{"formula": "N2RaZr", "sg": "P4/nmm, No. 129", "xc": "r²SCAN", "energy separation between the two highest valence bands [eV]": 0.00}
{"formula": "Bi2Se3 (dibismuth triselenide)", "sg": "R-3c, No. 167", "xc": "r²SCAN+rVV10", "energy separation between the two highest valence bands [eV]": 0.15}
{"formula": "AlInSr2Te5", "sg": "Cmc2_1, No. 36", "xc": "r²SCAN+rVV10", "energy separation between the two highest valence bands [eV]": 0.00}
{"formula": "AsTe3Y3", "sg": "P6_3/m, No. 176", "xc": "r²SCAN+rVV10", "energy separation between the two highest valence bands [eV]": 0.36}
{"formula": "Ba4BiOP", "sg": "I4mm, No. 107", "xc": "r²SCAN+rVV10", "energy separation between the two highest valence bands [eV]": 0.00}
{"formula": "Ca2CdCl2O2", "sg": "C2/m, No. 12", "xc": "r²SCAN", "energy separation between the two highest valence bands [eV]": 0.05}
{"formula": "Ca3Rh2H12", "sg": "P-3m1", "xc": "r²SCAN", "energy separation between the two highest valence bands [eV]": 0.00}
{"formula": "C11H12ClNO3", "sg": "P-1, No. 2", "xc": "r²SCAN+rVV10", "energy separation between the two highest valence bands [eV]": 0.13}
{"formula": "RbAgO", "sg": "I4/mmm", "xc": "r²SCAN", "energy separation between the two highest valence bands [eV]": 0.27}
{"formula": "MgZnS2", "sg": "Cm", "xc": "r²SCAN", "energy separation between the two highest valence bands [eV]": 0.00}
{"formula": "As3SbSe6", "sg": "P2_1/m, No. 11", "xc": "r²SCAN+rVV10", "energy separation between the two highest valence bands [eV]": 0.19}
{"formula": "Cs2LiYBr6 (cesium lithium yttrium bromide)", "sg": "Fm-3m, No. 225", "xc": "r²SCAN+rVV10", "energy separation between the two highest valence bands [eV]": 0.00}
{"formula": "ZnS2O6Cl2", "sg": "P-3", "xc": "r²SCAN+rVV10", "energy separation between the two highest valence bands [eV]": 0.00}
{"formula": "K2NiF4-type Ca2GeO4", "sg": "I4/mmm", "xc": "r²SCAN", "energy separation between the two highest valence bands [eV]": 0.16}
{"formula": "Br6In2RbSc", "sg": "R-3, No. 148", "xc": "r²SCAN+rVV10", "energy separation between the two highest valence bands [eV]": 0.14}
{"formula": "LiS3Ta", "sg": "C2/m, No. 12", "xc": "r²SCAN", "energy separation between the two highest valence bands [eV]": 0.01}
{"formula": "Gd2S3-type yttrium sesquioxide", "xc": "r²SCAN", "energy separation between the two highest valence bands [eV]": 0.00}
{"formula": "Ag2F6GaNa", "sg": "P2_1/c, No. 14", "xc": "r²SCAN", "energy separation between the two highest valence bands [eV]": 0.00}
{"formula": "C15H21BrO2", "sg": "P2_1, No. 4", "xc": "r²SCAN+rVV10", "energy separation between the two highest valence bands [eV]": 0.00}
{"formula": "CdCl6DyIn", "sg": "P-31c, No. 163", "xc": "r²SCAN+rVV10", "energy separation between the two highest valence bands [eV]": 0.33}
{"formula": "Fr2KTaTe4", "sg": "I-42m, No. 121", "xc": "r²SCAN+rVV10", "energy separation between the two highest valence bands [eV]": 0.00}
{"formula": "ClGeLuO3", "sg": "C2/m, No. 12", "xc": "r²SCAN", "energy separation between the two highest valence bands [eV]": 0.06}
{"formula": "ReNCl4 (rhenium nitride tetrachloride)", "sg": "I4, No. 79", "xc": "r²SCAN+rVV10", "energy separation between the two highest valence bands [eV]": 0.00}
{"formula": "B2S6Sr3", "sg": "C2/m, No. 12", "xc": "r²SCAN", "energy separation between the two highest valence bands [eV]": 0.14}
{"formula": "C9H6OS", "sg": "Pc, No. 7", "xc": "r²SCAN+rVV10", "energy separation between the two highest valence bands [eV]": 0.00}
{"formula": "SnSb2Te4", "sg": "R-3m", "xc": "r²SCAN+rVV10", "energy separation between the two highest valence bands [eV]": 0.70}
{"formula": "C8H18Cl4Si2", "sg": "P-1, No. 2", "xc": "r²SCAN+rVV10", "energy separation between the two highest valence bands [eV]": 0.83}
{"formula": "NaO6PaSc2", "sg": "R3, No. 146", "xc": "r²SCAN", "energy separation between the two highest valence bands [eV]": 0.17}
{"formula": "AgBa2CuSb2", "sg": "P-6m2, No. 187", "xc": "r²SCAN+rVV10", "energy separation between the two highest valence bands [eV]": 0.00}
{"formula": "FrSb2", "sg": "C2/m", "xc": "r²SCAN+rVV10", "energy separation between the two highest valence bands [eV]": 0.57}
{"formula": "K2Pb2SeTe2", "sg": "C2/m, No. 12", "xc": "r²SCAN+rVV10", "energy separation between the two highest valence bands [eV]": 0.96}
{"formula": "HfNa2S2Se", "sg": "C2/m, No. 12", "xc": "r²SCAN", "energy separation between the two highest valence bands [eV]": 0.02}